With r²SCAN, we obtain for Ba3Ni2Ge4O14 (No. 5) a magnetic moment of 0.09 μB per atom.
With GGA-PBEsol, we obtain for VAu6Li (No. 123) (same cell size and shape as VAu6Cu) a magnetic moment of 0.00 μB per atom.
With r²SCAN, we obtain for Fe3B (Pnma) (+1% uniaxial strain along [001]) a magnetic moment of 1.71 μB per atom.
Calculations on Ti2SiCrC4 (P3m1) with v2-sregTM yield a magnetic moment of 0.24 μB per atom.
Calculations on MgY2Ni9 (No. 160) (biaxially strained by -0.75% in the (10-10) plane) with GGA-PBEsol yield a magnetic moment of 0.13 μB per atom.
With LDA, we obtain for Ba2CoOsO6 (No. 123) (P4/mmm ordered phase, 67% dissimilar pairs) a magnetic moment of 0.37 μB per atom.
With optB88-vdW, we obtain for CoZr4N5 (I4/m) (remark: not the ground state) a magnetic moment of 0.24 μB per atom.
With PBEsol+SOC, we obtain for V2Ti4C3N3 (P3m1) a magnetic moment of 0.15 μB per atom.